Computed values

At the GGA-PBE level, tetracobalt nitride (P-43m) (remark: doubtful: it includes the strain energy of another functional's geometry) shows a formation enthalpy of 0.33 eV/atom.

At the GGA-PBEsol level, SnSi6Ge7 (R3m) shows a formation enthalpy of 0.05 eV/atom.

According to SCAN, WMoIrPt (Pmm2) has a formation enthalpy of -0.44 eV/atom.

According to PET-OMat-S (machine-learned potential), WMoTe4 (P21/m) (remark: doubtful: it includes the strain energy of another functional's geometry) has a formation enthalpy of -0.15 eV/atom.

According to GGA-PBEsol, Zr4H5 (P-42m) (remark: doubtful: it includes the strain energy of another functional's geometry) has a formation enthalpy of -0.55 eV/atom.

At the GGA-PBE level, BaAl2ZrO6 (I-42m) shows a formation enthalpy of -2.88 eV/atom.

According to MACE-MPA-0+D3(BJ) (machine-learned potential), Sc3AlO6 (Cm) has a formation enthalpy of -3.54 eV/atom.

According to GGA-PBEsol, PdPtNi6 (Pmm2) has a formation enthalpy of 0.01 eV/atom.

According to PW91, lanthanum orthoniobate (P-4m2) (remark: doubtful: it includes the strain energy of another functional's geometry) has a formation enthalpy of -2.84 eV/atom.

At the PBE+U level, GdPt3In5Ga (Pmmn) shows a formation enthalpy of -0.51 eV/atom.

At the DFT-LDA level, Si3C2Sn (P3m1) (remark: doubtful: it includes the strain energy of another functional's geometry) shows a formation enthalpy of 0.10 eV/atom.

At the DFT-LDA level, Nb4CN3 (P3m1) shows a formation enthalpy of -1.19 eV/atom.

According to MACE-MPA-0 (machine-learned potential), CaMn2Se4 (Fd-3m) has a formation enthalpy of -0.77 eV/atom.

At the GGA-PBE level, TiZrC2 (P4/mmm) shows a formation enthalpy of -0.81 eV/atom.

At the r²SCAN level, KLuSn2O6 (P4/mmm) (remark: doubtful: it includes the strain energy of another functional's geometry) shows a formation enthalpy of -2.25 eV/atom.

At the PBE+D3(BJ) level, InAlSe3 (R-3c) (remark: doubtful: it includes the strain energy of another functional's geometry) shows a formation enthalpy of -0.52 eV/atom.

At the GGA-PBEsol level, SnZnSSe (R3m) shows a formation enthalpy of -0.40 eV/atom.

According to GGA-PBEsol, Co2PdNi (P21/m) has a formation enthalpy of 0.07 eV/atom.

According to GGA-PBEsol, YGaSn (P-62m) has a formation enthalpy of -0.60 eV/atom.

According to GGA-PBE, KScCd2F8 (Cm) has a formation enthalpy of -2.76 eV/atom.

At the GGA-PBEsol level, BaZrAl8 (C2/m) shows a formation enthalpy of -0.14 eV/atom.

At the rev-vdW-DF2 level, HfMoNbSe6 (P3m1) shows a formation enthalpy of -0.83 eV/atom.

According to GGA-PBE, AgZnGaAs2 (P2/m) has a formation enthalpy of 0.11 eV/atom.

At the SevenNet-0 (machine-learned potential) level, HfTaCrN3 (Imm2) shows a formation enthalpy of -1.06 eV/atom.